First-principles data

Formula	Symmetry	Case	Method	Remark	Result
Zr3Al	Pm-3m	vacancy–O complex (V_Al–O_i)	RPBE + defect scattering theory	not checked against measurements	dρ_0/dc (c → 0) 13.7 μΩ cm per at.%
GaAs	F-43m	B_Ga at the Ga core of the Lomer edge dislocation, Burgers vector 1/2⟨110⟩, line along ⟨110⟩, glide plane (001), core structure: 5/7 ring, one defect per 16.0 Å of line	DFT-r2SCAN	the crystal between the cell's cores is strongly sheared	B nearest-neighbour distance at the dislocation core (q = 0) 2.07 angstrom; q_Löwdin(B) at the dislocation core, defect charge q = 0 -0.43 e; separation between the most favourable binding site and the centre of the dislocation core in charge state 0 4.4 angstrom; Voronoi excess volume, before segregation, of its most favourable core site at charge 0 -10.6 %
bond scission of adsorbed CF3C(O)CO that gives CC(CF3)O* and O* on iridium (100)	-	-	harmonic transition-state theory on optB88-vdW//rev-vdW-DF2	the same calculation in rev-vdW-DF2 missed its lab check on barriers	log10(kf/s⁻¹) at 200 °C 2.9; log10(kf/s⁻¹) at 300 °C 4.6; log10(kf/s⁻¹) at 400 °C 5.8; base-10 logarithm of the per-site reverse rate constant in s⁻¹ at 300 °C and unit coverages 4.8
a-In–Ga–Zn–O with cation ratio In:Ga:Zn = 5:1:3	-	O atom (bonded to 2 In and 2 Zn at 1.97 to 2.27 Å), defect-free, quenched sample 6	DFT-r2SCAN	such values missed their lab check; a learned potential made the glass	nuclear quadrupole coupling constant C_Q of ¹⁷O 2.36 MHz; quadrupole asymmetry parameter η 0.43
HfZrO4	Pc	Ga–Al complex (Ga_Hf–Al_Hf), polar orthorhombic phase, Hf and Zr in alternate (001) planes, charge -1, spin 1/2, about C1 symmetry, nucleus: O with 1 Al at 2.04 Å, 1 Hf at 2.05 Å, 1 Zr at 2.18 Å and 1 O at 2.23 Å, 2.23 Å from the atom with the most spin	r2SCAN on HSE06 geometries	this charge is never the stable one	¹⁷O quadrupolar coupling constant CQ -3.10 MHz; N↑ − N↓ in the atom's Voronoi cell 0.262 electrons
wurtzite AlN	-	C–C complex (C_N–C_N), charge +1, spin 1/2, about Cs symmetry	DD-PBE0 on HSE06 geometries	this charge is never the stable one	total aluminum spin population 0.22 electrons; total carbon spin population 0.64 electrons; total nitrogen spin population 0.14 electrons
unmodified copper (110)	-	ordered monolayer of the carboxylic acid C19H38O2 (R-COOH → RCOO* + ½ H2, R = octadecyl), 3.72 molecules per nm², 1 per cell	rev-vdW-DF2	this kind of calculation missed its lab check; such tilts were far too large	off-normal tilt of the molecular chains 48 deg
hydroxylated monoclinic HfO2(-111), with 2.3 terminal OH and 2.3 bridging OH per nm²	-	reaction O-Mg(C5H5)* + H2O → O-Mg(OH)* + CpH (co-reactant's ligand exchange; following O-H* + MgCp2 → O-Mg(C5H5)* + CpH; the grafted Mg is bonded to two O and one OH of the surface), 1.31 nm² cell	RPBE//r2SCAN+rVV10	r2SCAN+rVV10 missed its lab check on barriers; a higher saddle may lie on the way; the barrier may be largely the molecule's release from another site; the saddle covers only a later part of the step; the saddle covers only part of the step	reverse barrier from the adsorbed products 0.39 eV
Si-substituted GaP (F-43m, 3.12% Si occupancy on the Ga site, 7.7×10²⁰ cm⁻³)	-	periodic array of neutral dopants, at the undoped r2SCAN lattice, no spin-orbit coupling	DFT-r2SCAN	not checked against measurements	number of free electrons per dopant atom 1
NbSi2	P6_222	Y incorporated on the Nb sublattice (Y_Nb), rich limits set by the pure elements or spontaneous vacancies, ignoring other compounds	DFT-r2SCAN	not checked against measurements	heat of solution of bulk yttrium at the Nb-rich limit 1.90 eV; heat of solution of bulk yttrium at the Si-rich limit 0.30 eV
interstitially incorporated W in amorphous Ru50Ti50	-	relaxed from the largest voids, mean over sites	DFT-r2SCAN	a learned potential made the glass	q_Bader(W) at the energy minimum -0.13 e; W Bader volume at the local minimum 18.1 Å3; magnetic moment of W at rest 0 μ_B; shortest W–X distance (X = any atom), relaxed geometry 2.46 angstrom
PbSe	Fm-3m	(111) surface, 17.8 Å slab, relaxed in the 1×1 cell, cut between atomic planes 1.78 Å apart, with Se outermost on one side and Pb on the other, on the side cut with Pb outermost, for the outermost Pb atom	DFT-r2SCAN	may depend on the slab's thickness	atomic displacement along the outward surface normal from the bulk-truncated position 0.35 angstrom; displacement parallel to the surface from the ideal bulk site 0.00 angstrom; q_Bader 0.61 e; d_min(Pb-Se) 2.897 angstrom
(-111) surface of monoclinic ZrO2, bare at first, after ligand exchange of 6.8 O per nm² at a ratio of 2 Br per O	-	1.33 nm² cell	HSE06//r2SCAN+rVV10	a rebuilt layer, which a real surface needn't reach	modification-induced vacuum level shift, measured against the potential deep inside the slab 1.77 eV
La2O3(0001) (hexagonal, hydroxylated, 10.0 OH/nm²)	-	band of the O-H stretch of weakly hydrogen-bonded OH bonded to three La (the higher in wavenumber of 2 such; 2 modes per cell) at the reacting site before the step O-H* + HfCl4 → O-HfCl3* + HCl, 1.2 nm² cell	r2SCAN+rVV10	such values missed their lab check in r2SCAN+rVV10; one of several forms of this termination	minimum harmonic wavenumber among the band's modes 3780 cm⁻¹; max. harmonic freq. in the band 3788 cm⁻¹
amorphous InGaZnO4 surface model (OH coverage = 6.9 nm⁻²)	-	band of the antisymmetric deformation of SiH3 bonded to O (mixed with the bend of OH bonded to Ga and In; the higher in wavenumber of 2 such; one mode per cell) at the reacting site after the step O-H* + SiH3(NiPr2) → O-SiH3* + HNiPr2, 1.2 nm² cell	r2SCAN+rVV10	such values missed their lab check in r2SCAN+rVV10; one small patch, and a learned potential made the glass; the product may have lower forms	band position (harmonic approximation) 975 cm⁻¹; harmonic wavenumber after deuteration (H → D) 709 cm⁻¹
4H-SiC	P6_3mc	Ca incorporated on the Si sublattice (Ca_Si), 4H polytype, charge 0, spin 1, on the quasi-cubic site of Si, about Cs symmetry, nucleus: C with 3 Si at 1.81 to 1.82 Å and 1 Ca at 2.23 Å, 3.72 Å from the atom with the most spin	r2SCAN on HSE06 geometries	-	N↑ − N↓ in the atom's Voronoi cell 0.180 electrons
C at a subsurface interstitial site of Al-terminated NiAl(100)	-	1.5 C atoms/nm², most stable site 2.15 to 4.3 Å deep	r2SCAN+rVV10 on rescaled rev-vdW-DF2 geometries	the same calculation in rev-vdW-DF2 missed its lab check on pure metals	energy relative to adsorbed C 3.16 eV
gaseous AlF(NH2)2	-	name: diamidofluoroaluminium	G0W0@ωB97X-D3(BJ)//ωB97X-D3(BJ)	not checked against measurements	ionization energy of occupied level 8, counted from the highest, degenerate levels grouped 26.4 eV; ionization energy of occupied level 9, counted from the highest, degenerate levels grouped 35.8 eV
a-GaZnO (Ga:Zn = 5:1)	-	Ga atom (bonded to 4 O; 3.40 Å from the defect) at an O vacancy with one H 2.9 Å away (charge -1; as H on metal; the missing O was bonded to 3 Ga; the metals nearest to the vacant site are Ga at 1.6 Å, Ga at 1.6 Å, Ga at 2.1 Å, Ga at 3.4 Å and Ga at 3.4 Å)	DFT-r2SCAN	such values missed their lab check; a learned potential made the glass; metals trap two of the electrons	gallium-71 quadrupolar coupling C_Q 15.4 MHz; quadrupole asymmetry parameter η 0.65
rutile TiO2 with 4 V for Ti and 1 Ti vacancy in 12 formula units	-	lowest arrangement found, stress-free, space group P1	DFT (LDA)	not checked against measurements	calculated VBM–CBM gap 1.44 eV
CH3CH(CH3)OH* → CH3CH(CH3)O* + H* on ethylbenzene-precovered Ru(0001) (1.3 molecules/nm²)	-	1.59 nm² cell, PhEt: ethylbenzene	RPBE//rev-vdW-DF2	the reactant is unbound in this method, so this means little	activation energy from the adsorbed reactant 0.72 eV
arsenic-substituted Al0.67Sc0.33N in the wurtzite structure at an anion-site concentration of 8.33%	-	stress-free, one quasi-random Al32Sc16N44As4 cell	DFT-PBEsol	-	open-circuit LA velocity along c, vL^D 8.46 km/s
Al-vacancy defect near the interface of pseudomorphically strained Al0.5Ga0.5N on GaN(0001)	-	6.0 Å into the Al0.5Ga0.5N from interface 2, the N face, (000-1), of GaN against Al0.5Ga0.5N, at a site bonded to 4 N	HISS	one site in one model; a metastable level in HSE06; a broken-symmetry spin state; the same calculation in HSE06 missed its lab check	(+1/0) charge transition level above the VBM of GaN 1.22 eV
van der Waals bilayer of monolayer GaSe-type InS on polar monolayer α-In2Se3-type In2S3	-	1×1 on 1×1 cells, the polar layer strained to fit, the polar layer's dipole away from GaSe-type InS, which lies on its sixfold side	HSE06-D3(BJ) on r2SCAN+rVV10 geometries	not checked against measurements	electrostatic potential jump across the slab, top minus bottom vacuum -1.666 V